Calculations on a neutral tellurium antisite on the vanadium site (Te_{V}) in Te₃V₂ (space group R-3c) (30-atom cell) with r2SCAN yield a mean density of states in a window of roughly ±0.4 eV centred on EF of 0.690 states/eV per atom, a degree of spin polarisation around EF of 2.94 %, a net spin magnetization integrated over the cell of 2.303 μ_B and a largest atomic spin magnetic moment of 2.320 μ_B. With PBEsol, we obtain for Rb substituting for K (6-fold site) in K3ReH6 (space group Fm-3m) (1 in 12) a net spin magnetization integrated over the cell of 8 μ_B and a largest atomic spin magnetic moment of 1.792 μ_B. Calculations on AsN₂Ni₄Sb₃Sr₄ (space group P1) with MACE-MPA-0 (machine-learned potential) yield an average volume per atom of 21 Å³/atom. Calculations on CaSnSr (space group Pnma) with PBEsol yield an enthalpy of formation of -0.7 eV atom⁻¹. With r²SCAN+SOC, we obtain for the (100) surface of Zr3Se2 (space group I4/mmm) (5.5 Å film) (remark: doubtful) a mean density of states in a window of roughly ±0.2 eV centred on EF of 0.716 states/eV per atom. With PBEsol+D3(BJ), we obtain for the (110) surface of Ga₂PSb (space group I-42d) (4.1 Å film) an ionization potential (IP) of 5.1 eV. Calculations on a neutral iron antisite on the nickel site (FeNi) (site 5 of 5) in FeMn₂Ni₈Pd (space group Amm2) (24-atom cell) with PBEsol+DMFT yield a largest persistent d-electron local moment in the paramagnet of 3.632 μ_B and a highest instantaneous on-site magnetic moment of the d electrons of 3.771 μ_B. Calculations on NbRhRuSc (space group F-43m) with HSE12s yield a mean density of states in a window of roughly ±0.4 eV centred on EF of 0.688 states/eV per atom.